DFT results

According to r2SCAN, La3RhPd2In2Sn [Amm2] has a DOS(E_F) (with SOC) of 0.69 per eV per atom.
According to r2SCAN, Ti6CoN4 [Cmcm] has a ρλ figure of merit along the worst transport axis of 24.9 ×10⁻¹⁶ Ω m² and a current spin polarisation P of 1 %.
At the r²SCAN+U level, Rh2FeNa3O6 [C2/m] shows an effective electron mass in the a direction of 27 m0 and an electron effective mass along the b axis of 27 m0.
According to r²SCAN+rVV10, C7H15NO5 [P2_1] has an effective electron mass in the a direction of 1.6 m0 and an electron effective mass along the b axis of 5.4 m0.
At the r2SCAN level, Cu3NiY2Ge4 [P-4m2] shows a shortest Cu–Ge bond length of 2.36 Å, a shortest Ni–Ge bond length of 2.40 Å and a shortest Y–Ge bond length of 3.11 Å.
At the r²SCAN+U level, MoCs3F7 [P4/mbm] shows a Mo local moment of 1.09 Bohr magnetons.
According to r2SCAN, RuW5Ta6 [Immm] has an elastic stiffness constant C44 of 89.6 GPa, an elastic stiffness constant C55 of 124 GPa and an elastic stiffness constant C66 of 90.4 GPa.
At the r2SCAN level, skutterudite Pt4ThGe12 shows an unscreened intraband plasma energy of 3.50 eV, a lowest volume plasmon energy E_p of 17.37 eV, a solar absorptance at zero transmittance of 42 %, a T_lum (film thickness 10 nm) of 20 % and an interband ε_2 averaged over 800–2500 nm of 40.
According to r2SCAN, Ra2EuB2O6 [C2/m] has a Eu-site μ_spin magnitude (incl. SOC) of 6.66 Bohr magnetons and a total spin mag. moment incl. SO coupling of 6.96 μB per formula unit.
According to r2SCAN, PuPb2CsO6 [R3] has a formation energy of -1.9 eV/atom.
According to r²SCAN+rVV10, Bi3Te2S2 [C2/m] has a V/N of 32 A^3/atom.
According to r2SCAN, Cs4PuF10 [I4/m] has a formation energy of -3.0 eV/atom.
According to r²SCAN+rVV10, Ba2Rb14O9 [P-3] has a formation energy relative to the convex hull of 9 meV per atom, a cohesion energy of 3.06 eV/atom and a mass density of 4.16 g cm⁻³.
At the r2SCAN level, ScHfNi2Ga4 [Amm2] shows an absorption cross section per unit volume of a small sphere in water from 400 to 700 nm of 14 μm²/μm³ and an absorption cross section per unit volume of a small sphere in water from 700 to 1350 nm of 4.1 μm²/μm³.
According to r2SCAN, Ga5Au4Y2 [Fmmm] has a reflectance at a wavelength of 450 nm of 61 %, a reflectance at a wavelength of 550 nm of 64 %, a reflectance at a wavelength of 633 nm of 67 % and a reflectance at a wavelength of 650 nm of 67 %.
According to r2SCAN, LaCoGa [C2/m] has an average Bader charge of La of 1.22 e, an average Bader charge of Co of -0.70 e and an average Bader charge of Ga of -0.52 e.